DFT results

When an N vacancy (charge +1; 3.6 Å into the amorphous Si3N4 from the interface; nearest its centre are Si at 1.2 Å, Si at 1.4 Å and N at 2.1 Å) in a stack of Si₃N₄/Si(111) stack is calculated with PBEsol on HSE06 geometries (remark: atoms' shifts narrowly missed their lab check; one small model of the interface; atoms move off their sites), the defect-induced ΔE_B(N 1s) (initial state, one atom 2.6 Å from the defect center, highest of 3 distinct values there) is 0.32 eV, the initial-state N 1s BE with the defect minus that without it, for one atom 2.7 Å from the defect center is 0.41 eV, the defect-induced initial-state N 1s binding-energy shift for one atom 2.9 Å from the defect center (lower-valued of 2 site types at that distance) is 0.33 eV, the defect-induced N 1s XPS binding energy shift in the initial-state approximation for the one atom of the higher-valued of 2 types located 2.9 Å from the center of the defect is 0.97 eV, the initial-state Si 2p BE with the defect minus that without it, for one atom 3.0 Å from the defect center is -0.14 eV and the defect-induced initial-state Si 2p binding-energy shift for one atom 3.2 Å from the defect center (lower-valued of 2 site types at that distance) is -0.15 eV.